Simulation summary

Q: What does r2SCAN+U give for MgMnTeO<sub>6</sub> (P312, no. 149)?
A: The root-mean-square displacement of Mg along one axis at 0 K is 0.054 Å, the root-mean-square displacement of Mn along one axis at 0 K is 0.034 Å, the root-mean-square displacement of Te along one axis at 0 K is 0.028 Å and the root-mean-square displacement of O along one axis at 0 K is 0.051 Å.